Computed values

[Boltzmann equation in r2SCAN+U] NaAgCu2O4 [P-1] (remark: without scattering by spins): ratio of the lattice thermal conductivity in r2SCAN+U at 300 K in the best direction to that in the worst = 3.2, lattice thermal conductivity in r2SCAN+U at 300 K in the worst direction = 6.14 W/(m K), mean lattice thermal conductivity at 300 K by the Boltzmann equation in r2SCAN+U = 12.21 W/(m K)